DFT results

## Cu2Al3 in P-3m1, Rh on the Cu site, 1 in 18
r2SCAN results
lattice constant a: 4.114 Å
lattice constant c: 4.979 Å
mean distance from the doped site to its 11 nearest neighbours: 2.603 Å
change in volume per atom: 0.332 %

## Cd2Hg2SSe3(11-20) in P3m1, 10.7 Å film
MACE-MPA-0 (machine-learned potential) results
surface energy: 0.16 J/m²